First-principles data

Task: estimate the r²SCAN+rVV10 result for NH₄In(HPO₃)₂ (P6₃mc).
Answer: average Bader volume of N 15.4 Å3, average Bader volume of H 4.7 Å3, average Bader volume of In 11.0 Å3, average Bader volume of P 3.7 Å3 and average Bader volume of O 16.4 Å3